Simulation summary

Calculations on weberite-type La3TaO7 (uniaxial strain ε = -0.5% along [100]) with r2SCAN yield a cell length a of 11.14 Å, a unit-cell parameter b of 7.596 Å, a lattice constant c of 7.792 Å, a crystal density of 7.147 g/cc, a mean nearest-neighbour distance of 2.159 Å and a shortest bond length from Ta to its first coordination sphere of 1.990 Å.
Calculations on ordered GaTe0.125Se0.875 [P3m1, #156] (uniaxial strain ε = -0.75% along [11-20]) with r2SCAN+D3(BJ) yield a cell length a of 3.795 Å, a lattice constant c of 32.47 Å, a crystal density of 5.101 g/cc, a mean nearest-neighbour distance of 2.454 Å, a shortest bond length from Te to its first coordination sphere of 2.586 Å and a largest Te–ligand distance in the first coordination shell of 2.588 Å.
With r2SCAN, we obtain for Ba2TiMnSe6 [P-3m1, #164] (+0.75% biaxial strain parallel to (0001)) (remark: not the ground state) a cell length a of 7.103 Å, a lattice constant c of 6.029 Å, a crystal density of 5.365 g/cc, a mean nearest-neighbour distance of 2.707 Å, a shortest bond length from Ti to its first coordination sphere of 2.554 Å and a largest Ti–ligand distance in the first coordination shell of 2.554 Å.
With r2SCAN, we obtain for TiFeNiAl [F-43m, #216] a cell length a of 5.838 Å, a crystal density of 6.322 g/cc and a mean nearest-neighbour distance of 2.528 Å.
With r2SCAN, we obtain for RbScGeCl6 [P312, #149] a cell length a of 6.740 Å, a lattice constant c of 7.215 Å, a crystal density of 2.433 g/cc, a mean nearest-neighbour distance of 2.607 Å and a mean bond length at the Cl site for 2-fold coordination of 2.580 Å.
With r2SCAN, we obtain for AlBP2 [R3m, #160] a cell length a of 3.526 Å, a lattice constant c of 17.83 Å, a crystal density of 2.589 g/cc, a mean nearest-neighbour distance of 2.083 Å, a shortest bond length from P to its first coordination sphere of 1.972 Å and a largest P–ligand distance in the first coordination shell of 2.367 Å.
Calculations on Mg2Zn2SnGeO8 [C2/m, #12] with r2SCAN yield a cell length a of 10.38 Å, a unit-cell parameter b of 5.935 Å, a lattice constant c of 6.058 Å, a crystal density of 5.445 g/cc, a mean nearest-neighbour distance of 1.948 Å and a β angle of the conventional unit cell of 125.4 °.
With r2SCAN, we obtain for ordered PbGe0.25Sn0.75 [Cmm2, #35] (uniaxial strain ε = +2.4% along [001]) a cell length a of 9.227 Å, a unit-cell parameter b of 9.352 Å, a lattice constant c of 6.882 Å, a crystal density of 7.033 g/cc, a mean nearest-neighbour distance of 2.811 Å and a shortest bond length from Pb to its first coordination sphere of 2.797 Å.
With PBEsol, we obtain for Y2AgAuTe [P-6m2, #187] (under an applied pressure of 6 GPa) a cell length a of 4.466 Å, a lattice constant c of 6.896 Å, a crystal density of 8.506 g/cc, a mean nearest-neighbour distance of 2.885 Å, a shortest bond length from Te to its first coordination sphere of 3.140 Å and a largest Te–ligand distance in the first coordination shell of 3.448 Å.
Calculations on Co2NiSi3P6 [C2, #5] (-1.2% biaxial strain parallel to (010)) with r2SCAN yield a cell length a of 11.66 Å, a unit-cell parameter b of 5.049 Å, a lattice constant c of 7.219 Å, a crystal density of 3.767 g/cc, a mean nearest-neighbour distance of 2.172 Å and a shortest bond length from Ni to its first coordination sphere of 2.173 Å.
Calculations on Ba3SrO4 [Pm-3m] with r2SCAN yield a cell length a of 5.462 Å, a crystal density of 5.743 g/cc, a mean nearest-neighbour distance of 2.731 Å, a shortest bond length from Sr to its first coordination sphere of 2.731 Å and a largest Sr–ligand distance in the first coordination shell of 2.731 Å.
Calculations on MgTe (magnesium telluride) [P4/nmm, #129] with HSE06+D3 yield a cell length a of 4.734 Å, a crystal density of 4.046 g/cc and a mean nearest-neighbour distance of 2.820 Å. In the lab, MgTe (wurtzite, P63mc) shows a density of 3.85 g/cm³.
With r2SCAN, we obtain for ordered Sn0.5Ge0.5 [P-3m1, #164] (+0.8% biaxial strain parallel to (0001)) a cell length a of 4.346 Å, a lattice constant c of 7.180 Å, a crystal density of 5.409 g/cc, a mean nearest-neighbour distance of 2.635 Å, a shortest bond length from Sn to its first coordination sphere of 2.661 Å and a largest Sn–ligand distance in the first coordination shell of 2.757 Å.
With r2SCAN, we obtain for CaSbO2Cl [P21/m, #11] (+1% biaxial strain parallel to (001)) a cell length a of 6.516 Å, a unit-cell parameter b of 4.062 Å, a lattice constant c of 7.568 Å, a crystal density of 3.933 g/cc, a mean nearest-neighbour distance of 2.226 Å and a shortest bond length from O to its first coordination sphere of 1.959 Å.
Calculations on VW2CN2 [C2, #5] with r2SCAN yield a cell length a of 6.241 Å, a unit-cell parameter b of 4.927 Å, a lattice constant c of 3.967 Å, a crystal density of 13.06 g/cc, a mean nearest-neighbour distance of 2.134 Å and a β angle of the conventional unit cell of 107.0 °.
Calculations on Ba2CaWO6 (barium calcium tungstate) [C2/m, #12] (uniaxial strain ε = -2% along [001]) with r2SCAN yield a cell length a of 10.24 Å, a unit-cell parameter b of 5.981 Å, a lattice constant c of 5.843 Å, a crystal density of 6.709 g/cc, a mean nearest-neighbour distance of 2.124 Å and a shortest bond length from Ba to its first coordination sphere of 2.757 Å.